According to HSE06, the yttrium antimonide Y5Sb3 (#193) has a density of states within about 0.4 eV of the Fermi level of 0.612 states/eV per atom.